indium bismuthide (001) on top of Si2CN4(100) by r²SCAN+rVV10 with HSE06 band edges (remark: this method failed a lab check: a barrier's change between two metals on one substrate) => Schottky barrier to the conduction band 3.05 eV, Schottky barrier to the valence band 2.72 eV
film of calcium cyanamide (01-12) on Bi2Te2Se(0001) by r²SCAN+rVV10 => ideal work of separation 0.315 J m⁻², shortest interatomic distance across the interface 3.31 Å, potential step due to the interface dipole -0.178 eV
bilayer with tungsten sulfoselenide on top of molybdenum ditelluride by r²SCAN+rVV10 => areal binding energy 17.3 meV/Å^2, separation between the two sheets 3.64 Å, interface dipole barrier 0.0724 eV
wurtzite-derived CdGeN2 by r²SCAN => density 6.74 g cm⁻³, decomposition energy ΔE_d (compound minus competing phases) -7 meV per atom, E_coh 3.74 eV per atom